GaBi$_{5}$ (C2/c, #15), pressure: 6 GPa by rev-vdW-DF2 => mean atomic volume 27.5 Å³/atom
V$_{2}$Ir$_{3}$Zn (P4/mmm, #123), pressure: 3 GPa by r2SCAN => volume strain ε$_{V}$ -1.127 %